Computed values

Crystal  Symmetry  Case  Functional  Remark  Result
Sb_6 on H-terminated Si(100)-(2×1), one H per dimer atom  -  -  r2SCAN+rVV10  this method missed its lab check; reactions weren't searched for, so a lower one may exist  energy difference E(surface bonds broken) − E(lowest intact form) -0.20 eV
a-Ga-Zn-O (cation ratio Ga:Zn = 1:2)  -  Zn atom (bonded to 4 O; 2.87 Å from the defect) at interstitial H (charge -1; as H on metal; nearest metals Ga at 1.7 Å, Zn at 1.7 Å, Ga at 2.6 Å, Zn at 2.9 Å and Zn at 3.3 Å)  LAK on r2SCAN geometries  such values missed their lab check; a learned potential made the glass; usually not the lowest form at this charge  ⁶⁷Zn quadrupolar coupling constant C_Q -13.2 MHz
unsupported (112) nanosheet comprising 8 cationic layers of t-Hf0.5Zr0.5O2 (P42/nmc)  -  3.6 x 3.6 x 5.2 Å reference cell for hkl, interleaved Hf and Zr planes, top and bottom surfaces each with 1 HCl adsorbed per 37 Å² cell  one-shot HSE06 on r2SCAN+rVV10 orbitals and geometries  not checked against measurements  energy of the parent bulk crystal relative to the bulk monoclinic (P21/c) phase 125.9 meV per cation
a-InGaZnO (In:Ga:Zn = 1:4:1)  -  O atom (bonded to 2 Ga and 1 Zn at 1.85 to 1.87 Å), quenched structure 7, no defects  r²SCAN  such values missed their lab check; a learned potential made the glass  ¹⁷O QCC (C_Q) 4.25 MHz; η_Q 0.23
β-Ga2O3  -  substitutional Ir on the Ga site, neutral defects on octahedrally coordinated Ga sites at 1×10²⁰ cm⁻³, orientation-averaged  PBEsol (partly with r2SCAN force constants) + T-matrix and Boltzmann transport  the same calculation in r2SCAN missed its lab check  lattice thermal conductivity κ_L at 300 K for a boundary mean free path of 20 nm 5.45 W/m-K; lattice thermal conductivity κ_L at 300 K for a boundary mean free path of 100 nm 8.65 W/m-K; lattice thermal conductivity κ_L at 300 K for a boundary mean free path of 1000 nm 12.8 W/m-K
zinc-blende ZnS  F-43m  substitutional Ge on the S site  r²SCAN  this charge state isn't settled  nearest-neighbour distance d_NN of Ge (neighbour: S), charge +4 2.42 Å; magnitude of the Ge displacement from its lattice site for defect charge +4 1.83 Å; nearest-neighbour distance d_NN of Ge (neighbour: Zn), charge -1 2.30 Å; magnitude of the Ge displacement from its lattice site for defect charge -1 0.08 Å; nearest-neighbour distance d_NN of Ge (neighbour: Zn), charge -2 2.27 Å; magnitude of the Ge displacement from its lattice site for defect charge -2 0.05 Å
Mo(CO)₆(ads) on Si-terminated t-MoSi₂(112) (Cl precoverage = 6.1 nm⁻²)  -  1.65 nm² cell  optB88-vdW//rev-vdW-DF2  the same calculation in rev-vdW-DF2 missed its lab check on clean surfaces; the surface itself rearranges; an adsorbed state may be short-lived; the search may have missed a lower arrangement of the layer; may include a further rebuilding of the surface; it binds differently on the clean surface  ΔE_ads relative to the clean surface (positive = weaker adsorption) -0.08 eV
ZrSi2(010) surface  Cmcm  C49 structure, axes c < a < b, 22.3 Å slab, with a stepped cut in a cell of 3.67 × 7.37 Å, on one of the slab's two faces, for the outermost Si atom  r²SCAN  -  net Bader charge, the lower of its 2 different values -0.64 e; Bader atomic charge (maximum of 2 unique values) -0.44 e; d_min(Si-Si), lower of 2 distinct values 2.295 Å; d_min(Si-Si), higher of 2 distinct values 2.309 Å
a-In-Ga-O (cation ratio In:Ga = 1:5)  -  Ga atom (bonded to 5 O; 3.63 Å from the defect) at an O vacancy holding two H (charge 0; as two H on metals; the missing O was bonded to 3 Ga; nearest metals Ga at 1.9 Å, Ga at 2.0 Å, Ga at 2.1 Å, Ga at 3.7 Å and Ga at 3.9 Å)  LAK on r2SCAN geometries  such values missed their lab check; a learned potential made the glass  ⁷¹Ga C_Q 12.4 MHz
aqueous oxidation of the Si-Si bond of SiH(NH2)2-SiH3 (a cluster model of silicon-rich nitride) by H2O2  -  microsolvated by 3 additional H2O, c(etchant) = 1 mol/L, oxidation in multiple steps  ωB97M-V/C-PCM//B3LYP-D4  this method missed its lab check; rough, as its top isn't a saddle  maximum Gibbs energy rise from the reactants or any minimum to a later transition state at 25 °C 64.8 kJ mol⁻¹; log₁₀(k_TST/s⁻¹) per bond (25 °C, [etchant] = 1 M) 1.4
gas-phase DEA of the β-diketonate compound Pt(OH)(acac) to neutral Pt(OH) plus the free acetylacetonate anion  -  acac: acetylacetonato  r2SCAN-D4//ωB97X-D3(BJ)  not checked against measurements  thermochemical threshold at 0 K 0.87 eV
α-cristobalite SiO2(101) with 4.9 single silanols per nm²  -  band of the scissor of SiH2 bonded to Cl and O (one mode per cell) at the reacting site after the step O-SiMe3* + SiH2Cl2 → O-SiH2Cl* + SiMe3Cl (earlier: SiMe3(NMe2) binds at O-H and loses NMe2 as HNMe2), 1.6 nm² cell  PBEsol  not checked against measurements; the product may have lower forms; rough, from few k-points  infrared band strength per cell, summed over the two in-plane axes 19 km/mol
BeO(0001) surface  P63mc  wurtzite phase, slab thickness 21.9 Å, stepped cut, in-plane cell vectors of 5.39 and 5.39 Å at 60° to each other, Be at a depth of 0.94 Å from the outermost atom on one face  r²SCAN  may depend on the slab's thickness  Bader charge 1.76 e; closest Be-O contact 1.694 Å
O adsorbed on clean ZrN(100), coverage 4.8 nm⁻²  -  reaction 1/2 O2(g) → O(surface), surface area of 0.84 nm² per cell  rev-vdW-DF2//r2SCAN+rVV10  not checked against measurements; a rebuilt layer, which a real surface needn't reach  average ΔE of reaction over the coverage range from zero to the present coverage -3.91 eV; mean energy of reaction for raising the coverage from 2.4 per nm² to this value -4.47 eV
gas-phase dissociative electron attachment e⁻ + Co(CO)2(NO)(NCMe) → Co(CO)2(NCMe) + NO⁻  -  NCMe: acetonitrile  B2GP-PLYP-D3(BJ)//ωB97X-D3(BJ)  not checked against measurements; spin-contaminated  thermochemical threshold at 0 K 1.41 eV
oxygen vacancy near the interface of germanium (001) with GeO2  -  5.1 Å into the amorphous GeO2 from interface 2, total charge 0, reaction: Ge-Ge + H2O → Ge-OH + H-Ge  r²SCAN  one path at one site in one model; may include a change elsewhere in the stack; the top is that of the reactants' approach, before the bond breaks; not checked against measurements  E_TS − E(site⁰) − E(H2O, gas) 0.05 eV